Crystal, Symmetry, Case, Method, Remark, Result
"Si-O scission by HF with HOAc (aqueous, SiO₂ modeled as the cluster SiF₃-OSiH₃)", -, "associative mechanism, not the lowest pathway located, 3 additional explicit waters, preformed etchant complex at 1 mol/L", LC-ωPBE-D3(BJ)/SMD//B3LYP-D4, this method missed its lab check, Gibbs energy barrier at 25 °C (largest rise from the reactants or any minimum reached first) 32.2 kJ/mol
amorphous InGaZnO4 (cooled at 270 K/ps), -, "Ga atom (neighbours O at 1.82, 1.83 and 1.86 Å; nearest metal Zn at 3.18 Å; 1.84 Å from the defect) at an O vacancy (charge +1; the missing O was bonded to 2 Ga and 1 Zn; nearest metals Ga at 1.8 Å, Ga at 2.0 Å, Zn at 2.5 Å, Zn at 3.1 Å and In at 3.3 Å)", LAK on r2SCAN geometries, not checked against measurements; a learned potential made the glass; the isotropic part lacks core polarization; this form is never the stable one in HSE06, isotropic ⁶⁹Ga hyperfine coupling 844 MHz; principal ⁶⁹Ga hyperfine value (smallest in size) 798 MHz; principal ⁶⁹Ga hyperfine value (middle in size) 800 MHz; principal ⁶⁹Ga hyperfine value (largest in size) 934 MHz
the reaction CH2C(O)CHCCH* → CH2C(O)CHC* + CH* on Mo(110), -, -, RPBE//rev-vdW-DF2, -, activation barrier from the adsorbed reactant 1.00 eV
the reaction Ru(EtCp)* + O* → Ru(cyclo[C(CHCH3)CHCHCHCH])* + OH* on Ru(10-11), -, -, optB88-vdW//rev-vdW-DF2, "the same calculation in rev-vdW-DF2 missed its lab check; the barrier may be too low, as DFT didn't follow the whole path", activation barrier from the separately adsorbed reactants 1.46 eV
an O vacancy with added S near the interface of amorphous SiO2 on amorphous InGaZnO4 (model 2), -, 6.6 Å into the amorphous InGaZnO4 from interface 1, HSE06, one site in one model; shallow levels aren't counted, stable charge with the Fermi level at the VBM of amorphous InGaZnO4 2 e; stable charge with the Fermi level at the CBM of amorphous InGaZnO4 0.00 e
"Ce-doped polar orthorhombic (Pca2_1) ZrO₂ with Ce on 12.5% of cation sites, the dopants filling adjacent cation planes normal to the polar phase's c axis in turn", -, "zero stress, Zr₂₈Ce₄O₆₄ supercell, lowest-energy unconstrained polarization switching path found for 32 formula units", r2SCAN+rVV10, not checked against measurements; its saddle is one of uniform reversal, switching barrier 16.2 meV per formula unit
4H-SiC, P6₃mc, "substitutional Cr impurity at the Si site (Cr_Si), 4H polytype, charge -1, spin 3/2, on the quasi-cubic site of Si, about Cs symmetry, nucleus: C with 3 Si at 1.83 to 1.86 Å and 1 Cr at 2.00 Å, 2.0 Å from the atom with the most spin, mean of 2 alike", DD-PBE0 on HSE06 geometries, -, isotropic ¹³C hyperfine coupling a -13.3 MHz; axial ¹³C hyperfine coupling b (A∥ = a + 2b) -1.10 MHz; net spin on the atom (in its Voronoi cell) -0.021 electrons
dimerized Ge(100)-(2×1) surface saturated with one H atom per dimer atom, -, "inhibitor layer of (dimethylamino)trimethylsilane (bound by SiMe3(NMe2) + H* → SiC3H9* + C2H7N), simulation cell cross-section 1.28 nm²", rev-vdW-DF2//r2SCAN+rVV10, r2SCAN+rVV10 missed its lab check on layers' densities and losses; the full layer is unfavourable at 200 °C and 100 Pa; this layer may not form, reaction energy per added molecule (from 2.3 to 3.1 per nm²) 0.39 eV; reaction energy per added molecule (from 3.1 to 3.9 per nm²) 2.45 eV
(0001) surface of β-Si₃N₄ terminated by NH₂ (6.0 nm⁻²) and NH (6.0 nm⁻²), -, "etch step (*N)2(*NH)SiH + H2O(g) → (*N)2SiH(OH)···*NH2 (H2O adding across the Si-N back bond (to *NH)), supercell cross-section 1.50 nm²", HSE06-D3(BJ)//r2SCAN+rVV10, r2SCAN+rVV10 missed its lab check on barriers, activation barrier (from the adsorbed state) 1.61 eV; transition-state energy (relative to the separated reactants) 1.19 eV; reverse barrier 0.68 eV
pseudomorphic Ta on bare ZrN(100), -, -, RPBE, the same calculation in r2SCAN+rVV10 missed its lab check on wetting, "energy per atom to add monolayer 1 from the unstrained bulk metal (negative if it wets) 1.43 eV; energy per atom to add monolayer 2 from the unstrained bulk metal -0.34 eV; energy per atom to add monolayer 3 from the unstrained bulk metal -0.24 eV; change in surface energy from the first monolayer, against the bulk metal 2.19 J/m²; binding energy per atom of the first monolayer against free atoms (positive if bound) 6.05 eV"
c-Si, -, "Al-vacancy complex (V_Si–Al_Si), charge -2, spin 1/2, about C2h symmetry, nucleus: Si with 4 Si at 2.36 to 2.39 Å, 4.02 Å from the atom with the most spin, mean of 4 alike", r2SCAN on HSE06 geometries, -, net spin on the atom (in its Voronoi cell) 0.010 electrons
gas-phase dissociation iPr-amd⁻ → (CH3)2CHNCNCH(CH3)2 + CH3⁻, -, "parent molecule: the neutral radical of the N,N'-diisopropylacetamidinato ligand", ωB97M-V//ωB97X-D3(BJ), not checked against measurements, dissociation energy at 0 K 2.93 eV
gaseous Rh(allyl)(CO)3, -, name: (allyl)tricarbonylrhodium, ωB97M-V//ωB97X-D3(BJ), -, Rh 4d share of the orbital emptied by vertical ionization 55 %; C 2p share of the orbital emptied by vertical ionization 20 %; C 2s share of the orbital emptied by vertical ionization 12 %; O 2p share of the orbital emptied by vertical ionization 6 %; share of the orbital emptied by vertical ionization that lies outside the free atoms' occupied shells 4 %; root-mean-square radius of the orbital emptied by vertical ionization 1.6 Å
CuAu-I ordered GaInAs₂, -, "P interstitial (Pᵢ), alloy with ordered site occupancies, in the most stable geometry found along its diffusion pathway", HSE06, a rival form or path lies close; not checked against measurements, "relaxation volume (charge +1, Fermi level at the valence band top) 26.8 Å³; relaxation volume (charge +1, Fermi level at the conduction band bottom) 43.5 Å³"
reaction [Sn(OH)₄(H₂O)₂] + H₃PO₄ ⇌ [Sn(H₂PO₄)(OH)₃(H₂O)₂] + H₂O in aqueous solution, -, "ligand, in any protonation state: phosphate", ωB97M-V/SMD//B3LYP-D4 with 12 explicit outer waters plus a DLPNO-CCSD(T) correction found without them, "not checked against measurements, and ωB97M-V/SMD's mean absolute error on binding constants is 1.8 log units", log10 of the equilibrium constant at 25 °C 4.2
rutile TiO2 with 4 La for Ti and 2 O vacancies in 8 formula units, -, "lowest arrangement found, stress-free, space group Cc", r2SCAN+rVV10, not checked against measurements; the rutile cell is probably only metastable; the rutile cell is partly reconstructed, share of O in the valence band edge 0.91; share of La in the valence band edge 0.08; share of Ti in the conduction band edge 0.83; share of O in the conduction band edge 0.10; share of La in the conduction band edge 0.07
TiNF adsorbed on N/Ti-terminated TiN(100), -, -, rev-vdW-DF2, this method missed its lab check, "formation energy (against Ti(s), HF(g), NH3(g) and H2(g)) -1.55 eV"
m-HfO₂, -, "H interstitial (Hᵢ), total magnetization (μB): 1 for q = 0, 0 for q = -1", DD-r2SCAN + one-dimensional multiphonon theory with HSE06 coupling, "one charge is never the lowest (negative U); depends on where the coupling is taken; such values missed their lab check badly, and real capture can be far faster", direct multiphonon capture cross-section at 300 K (electron capture at charge 0) 1.5e-18 cm²
"OsO₄ + CO → OsO₃ + CO₂ (O transfer, gas phase)", -, -, ωB97M-V//ωB97X-D3(BJ), spin-contaminated, Eckart tunneling factor at the highest transition state (100 °C) 1.9; Eckart tunneling factor at the highest transition state (200 °C) 1.5; Eckart tunneling factor at the highest transition state (300 °C) 1.3; Eckart tunneling factor at the highest transition state (400 °C) 1.2
Ni(dmap)2 + H → Ni(CH₃N(CH₂)CH₂CH(CH₃)O)(dmap) + H₂ abstraction channel in the gas phase, -, dmap: 1-dimethylamino-2-propoxide, ωB97X-V, spin-contaminated, Hirshfeld charge on the Ni in the first product 0.27 e
clean Cu(111), -, "reaction [C5H7O2]* + HfCp2Cl2 → Cl* + [C5H7O2]Hf(C5H5)2Cl* (HfCp2Cl2 = dichlorobis(cyclopentadienyl)hafnium) at a full inhibitor layer of acetylacetone (enol) (bound by Hacac → C5H7O2* + ½ H2; 2.7 per nm²), simulation cell cross-section 1.48 nm²", r2SCAN+rVV10, an unconfirmed saddle, reacting Hf-O distance at the transition state 2.89 Å; reacting Hf-Cl distance at the transition state 2.44 Å; reacting Cl-Cu distance at the transition state 2.79 Å
"surface reaction SiBr₃CH₃_ads → SiBr₃_ads + CH₃_ads on C54 TiSi₂(111), Si termination", -, -, r2SCAN+rVV10//rev-vdW-DF2, the same calculation in rev-vdW-DF2 missed its lab check, activation barrier from the adsorbed reactant 2.20 eV; energy of the transition state relative to the gas-phase reactant 1.72 eV
single Na adatom on suspended single-layer 1H-MoS₂ in which one vertical S pair is replaced by O, -, TS for passing through the sheet, r2SCAN+rVV10, -, deformation energy of the sheet 6.57 eV
Ti on Hf's site in a stack of amorphous HfO2 between Ti3AlC(001) electrodes, -, "2.2 Å from the electrode's outer plane at interface 1, at a site bonded to 1 Al + 5 O, 7.2×10¹³ per cm²", LAK, one site in one model; includes a wider rearrangement of the stack; only its sign was checked against measurements, shift of the electron barrier (positive if the effective work function rises) 0.16 eV
"Si(OH)₃-NH₂ + H₃O⁺ acid hydrolysis reaction in water (Si–N cleavage, silicon nitride cluster model)", -, "no further explicit waters, etchant at 1 mol/L, associative path", ωB97M-V/C-PCM//B3LYP-D4, "this method missed its lab check; with so few waters the separated reactants lie too high, so the etchant seems too reactive; ωB97M-V's Si-N barriers are far below those from measured etch rates", "Gibbs energy barrier at 25 °C (largest rise from the reactants or any minimum reached first) 74.1 kJ/mol; log10 of the Eyring rate per bond in s⁻¹ (25 °C, 1 mol/L of etchant) -0.2"
AlTi, P4/mmm, "F at a vacancy trap on the Al sublattice, F coordination: 4 Ti, incl. E_f(V_Al) vs. elemental Al, F source: F₂ gas", r²SCAN, "not checked against measurements; run without spin, though r2SCAN would give the crystal moments", solution energy (without zero-point energy) -1.01 eV; solution energy (with zero-point energy) -0.99 eV
"amorphous Si2N2O with 1.7 NH2, 3.4 OH and 3.4 NH per nm²", -, "reaction O-H* + SiCl4 → O-SiCl3* + HCl, 1.18 nm² cell", HSE06-D3(BJ)//r2SCAN+rVV10, r2SCAN+rVV10 missed its lab check on barriers; its edge-sharing tetrahedra may be unusually reactive; one patch of a glass that a learned potential made; the slab has a lower form, activation barrier (from the adsorbed state) 0.50 eV; transition-state energy (relative to the separated reactants) -0.06 eV
aq. reaction producing SiH₂(OH)(SiH₃) + H₂ from H₂O + Si₂H₆, -, "purely implicit solvation in pure water, undissociated molecules at 1 M", PBE0-D3(BJ)/SMD//B3LYP-D4, checked against only a few measurements, Gibbs energy of reaction at 25 °C -41.0 kJ/mol
gaseous SrMe2, -, name: dimethylstrontium, ωB97M-V//ωB97X-D3(BJ), -, Sr 5s share of the extra electron's orbital in the relaxed anion 57 %; C 2p share of the extra electron's orbital in the relaxed anion 6 %; share of the extra electron's orbital in the relaxed anion that lies outside the free atoms' occupied shells 35 %; root-mean-square radius of the extra electron's orbital in the relaxed anion 3.5 Å
clean GaSb(110), -, "reaction P (adatom) + Sb (top layer) → P (top layer) + Sb (adatom) (an adatom's exchange into the top layer), 1.58 nm² cell", RPBE//r2SCAN+rVV10, not checked against measurements, reaction energy -0.22 eV
SiClF(ads) on CoSi₂(110) with Co/Si termination, -, -, rev-vdW-DF2, -, net Bader charge on the adsorbate 0.05 e; work function change on adsorption (one adsorbate per 1.21 nm²) 0.24 eV; highest harmonic wavenumber of the adsorbate 824 cm-1
amorphous phase of In-Ga-Zn-O with 4:2:3 cation stoichiometry, -, "O atom (bonded to 2 In and 2 Zn; 3.34 Å from the defect) at interstitial H (charge -1; as H on metal; nearest metals Zn at 1.8 Å, In at 1.9 Å, Zn at 3.0 Å, Zn at 3.1 Å and In at 3.2 Å)", HSE06 on r2SCAN geometries, such values missed their lab check; a learned potential made the glass; usually not the lowest form at this charge, quadrupole coupling C_Q of ¹⁷O 1.97 MHz